First-principles data

Q: What does RPBE at r2SCAN's lattice give for the H(i)–O(i) complex in quartz (SiO2) (#154) (charge +1, C1 symmetry, local vibrational mode: the highest of 3, mainly a stretch of O-H) (remark: rough, as the stretch pulls hard on its neighbours)?
A: The harmonic vibrational frequency is 3092 cm-1.

Task: estimate the r2SCAN+rVV10 result for the band of the Sn-H stretch of SnH3 bonded to Si (the higher in wavenumber of 2 such; one mode per cell) at the reacting site after the step SnH4(g) → SnH3* + H* (at the two atoms of one dimer (bare Si and bare Si)) on (2×1) reconstruction of clean Si(001) (in-plane cell area of 2.4 nm²) (remark: the product may have lower forms).
Answer: harmonic frequency 1910 cm-1, anharmonic frequency (Morse estimate) 1846 cm-1 and ω_harm (D in place of H) 1355 cm-1